DFT results

At the PBE level, BST50 (I4mm, #107) (+3% shear strain between [001] and [100]) shows a σ<sub>shear</sub> of 2.314 GPa.
According to LDA, Zr<sub>2</sub>TiSnS<sub>8</sub> (C2/c, #15) (remark: doubtful: it includes the strain energy of another functional's geometry) has an E − E(C2/m order, 67% unlike pairs) of -2.995 meV/atom.